{"compound": "Cd2SSe", "space_group": "R3m", "system": "+1.5% biaxial strain in the (0001) plane", "method": "DFT-PBEsol", "remark": "without LO-TO splitting", "highest-frequency Γ mode without LO–TO splitting [cm-1]": 259}
{"compound": "Zn₄GeSiO₈", "space_group": "I-4, no. 82", "method": "SevenNet-0 (machine-learned potential)", "elastic constant C44 [GPa]": 56.00, "Poisson's ratio (Hill)": 0.355, "speed of sound (longitudinal, polycrystalline) [km/s]": 6.046, "transverse sound velocity v_t of the polycrystalline aggregate [km/s]": 2.870, "Θ_D (elastic) [K]": 417.2}